binary-encounter-Bethe (BEB) theory on Hartree-Fock orbitals with an ωB97M-V threshold run on gaseous MoBr2(CO), name: dibromo(carbonyl)molybdenum (remark: not checked against measurements; Hartree-Fock's electronic state may differ from DFT's) finished: total electron-impact ionization cross section at the peak = 15.1 Å², peak position of the electron-impact ionization cross section = 68 eV
binary-encounter-Bethe (BEB) theory on Hartree-Fock orbitals with an ωB97M-V threshold run on gaseous MoCp(allyl)(CO)2, name: (allyl)dicarbonyl(cyclopentadienyl)molybdenum (remark: not checked against measurements; Hartree-Fock's electronic state may differ from DFT's) finished: total electron-impact ionization cross section at the peak = 28.1 Å², peak position of the electron-impact ionization cross section = 78 eV
binary-encounter-Bethe (BEB) theory on Hartree-Fock orbitals with an ωB97M-V threshold run on gaseous AlH(nPr), name: hydrido(propyl)aluminium (remark: not checked against measurements) finished: total electron-impact ionization cross section at the peak = 12.2 Å², peak position of the electron-impact ionization cross section = 64 eV
binary-encounter-Bethe (BEB) theory on Hartree-Fock orbitals with an ωB97M-V threshold run on gaseous CaBr2, name: calcium dibromide (remark: not checked against measurements) finished: total electron-impact ionization cross section at the peak = 12.2 Å², peak position of the electron-impact ionization cross section = 54 eV
binary-encounter-Bethe (BEB) theory on Hartree-Fock orbitals with an ωB97M-V threshold run on gaseous InPhCl2, name: dichloro(phenyl)indium (remark: not checked against measurements) finished: total electron-impact ionization cross section at the peak = 21.5 Å², peak position of the electron-impact ionization cross section = 74 eV
binary-encounter-Bethe (BEB) theory on Hartree-Fock orbitals with an ωB97M-V threshold run on gaseous RuO, name: ruthenium monoxide (remark: not checked against measurements; Hartree-Fock's electronic state may differ from DFT's) finished: total electron-impact ionization cross section at the peak = 6.89 Å², peak position of the electron-impact ionization cross section = 82 eV
binary-encounter-Bethe (BEB) theory on Hartree-Fock orbitals with an ωB97M-V threshold run on gaseous n-Si4H10, name: tetrasilane finished: total electron-impact ionization cross section at the peak = 16.9 Å²
binary-encounter-Bethe (BEB) theory on Hartree-Fock orbitals with an ωB97M-V threshold run on gaseous IrCp(py), name: (cyclopentadienyl)(pyridine)iridium (remark: not checked against measurements; Hartree-Fock's electronic state may differ from DFT's) finished: total electron-impact ionization cross section at the peak = 28.6 Å², peak position of the electron-impact ionization cross section = 76 eV
binary-encounter-Bethe (BEB) theory on Hartree-Fock orbitals with an ωB97M-V threshold run on gaseous HfOBr, name: bromooxohafnium (remark: not checked against measurements; Hartree-Fock's electronic state may differ from DFT's) finished: total electron-impact ionization cross section at the peak = 9.72 Å², peak position of the electron-impact ionization cross section = 68 eV
binary-encounter-Bethe (BEB) theory on Hartree-Fock orbitals with an ωB97M-V threshold run on gaseous GaMe2Br, name: bromodimethylgallium (remark: not checked against measurements) finished: total electron-impact ionization cross section at the peak = 12.8 Å², peak position of the electron-impact ionization cross section = 70 eV
binary-encounter-Bethe (BEB) theory on Hartree-Fock orbitals with an ωB97M-V threshold run on gaseous ZnEt(SMe), name: ethyl(methanethiolato)zinc (remark: not checked against measurements) finished: total electron-impact ionization cross section at the peak = 15.2 Å², peak position of the electron-impact ionization cross section = 70 eV
binary-encounter-Bethe (BEB) theory on Hartree-Fock orbitals with an ωB97M-V threshold run on gaseous CuCp(OH), name: (cyclopentadienyl)(hydroxo)copper (remark: not checked against measurements; Hartree-Fock's electronic state may differ from DFT's) finished: total electron-impact ionization cross section at the peak = 14.4 Å², peak position of the electron-impact ionization cross section = 84 eV
binary-encounter-Bethe (BEB) theory on Hartree-Fock orbitals with an ωB97M-V threshold run on gaseous SiCl3(dmae), name: trichloro(2-dimethylaminoethoxy)silane (remark: not checked against measurements) finished: total electron-impact ionization cross section at the peak = 24.8 Å², peak position of the electron-impact ionization cross section = 77 eV
binary-encounter-Bethe (BEB) theory on Hartree-Fock orbitals with an ωB97M-V threshold run on gaseous GaH3(PMe3), name: trihydrido(trimethylphosphine)gallium (remark: not checked against measurements) finished: total electron-impact ionization cross section at the peak = 16.6 Å², peak position of the electron-impact ionization cross section = 69 eV
binary-encounter-Bethe (BEB) theory on Hartree-Fock orbitals with an ωB97M-V threshold run on gaseous VCl2, name: vanadium dichloride (remark: not checked against measurements; Hartree-Fock's electronic state may differ from DFT's) finished: total electron-impact ionization cross section at the peak = 9.54 Å², peak position of the electron-impact ionization cross section = 72 eV
binary-encounter-Bethe (BEB) theory on Hartree-Fock orbitals with an ωB97M-V threshold run on gaseous SiCl3(NEt2), name: trichloro(diethylamino)silane (remark: not checked against measurements) finished: total electron-impact ionization cross section at the peak = 23.6 Å², peak position of the electron-impact ionization cross section = 74 eV
binary-encounter-Bethe (BEB) theory on Hartree-Fock orbitals with an ωB97M-V threshold run on gaseous Ti(NMe2)(OH)3, name: (dimethylamido)trihydroxotitanium (remark: not checked against measurements; Hartree-Fock's electronic state may differ from DFT's) finished: total electron-impact ionization cross section at the peak = 16.0 Å², peak position of the electron-impact ionization cross section = 86 eV
binary-encounter-Bethe (BEB) theory on Hartree-Fock orbitals with an ωB97M-V threshold run on gaseous SeCl(NEtMe), name: chloro(ethylmethylamido)selenium (remark: not checked against measurements) finished: total electron-impact ionization cross section at the peak = 17.1 Å², peak position of the electron-impact ionization cross section = 72 eV
binary-encounter-Bethe (BEB) theory on Hartree-Fock orbitals with an ωB97M-V threshold run on gaseous InMe2F, name: fluorodimethylindium (remark: not checked against measurements) finished: total electron-impact ionization cross section at the peak = 10.4 Å², peak position of the electron-impact ionization cross section = 86 eV
binary-encounter-Bethe (BEB) theory on Hartree-Fock orbitals with an ωB97M-V threshold run on gaseous Ru(MeCp), name: (methylcyclopentadienyl)ruthenium (remark: not checked against measurements; Hartree-Fock's electronic state may differ from DFT's) finished: total electron-impact ionization cross section at the peak = 20.7 Å², peak position of the electron-impact ionization cross section = 72 eV
binary-encounter-Bethe (BEB) theory on Hartree-Fock orbitals with an ωB97M-V threshold run on gaseous Ba(OH), name: hydroxobarium (remark: not checked against measurements; too low, as an outer core shell is left out) finished: total electron-impact ionization cross section at the peak = 8.62 Å², peak position of the electron-impact ionization cross section = 30 eV
binary-encounter-Bethe (BEB) theory on Hartree-Fock orbitals with an ωB97M-V threshold run on gaseous SiMe3(NEtMe), name: (ethylmethylamino)trimethylsilane (remark: not checked against measurements) finished: total electron-impact ionization cross section at the peak = 22.2 Å², peak position of the electron-impact ionization cross section = 74 eV
binary-encounter-Bethe (BEB) theory on Hartree-Fock orbitals with an ωB97M-V threshold run on gaseous BeI2, name: beryllium diiodide (remark: not checked against measurements) finished: total electron-impact ionization cross section at the peak = 12.3 Å², peak position of the electron-impact ionization cross section = 53 eV
binary-encounter-Bethe (BEB) theory on Hartree-Fock orbitals with an ωB97M-V threshold run on gaseous BCl2(dmae), name: dichloro(2-dimethylaminoethoxy)borane (remark: not checked against measurements) finished: total electron-impact ionization cross section at the peak = 20.9 Å², peak position of the electron-impact ionization cross section = 78 eV